First-principles data

complex of NV⁻ and two Si impurities (one side, one back) in diamond at an applied strain of (−0.7, +2, +0.5)%; r2SCAN hyperfine tensor with core polarisation; A_iso(¹³C, C1): 179 MHz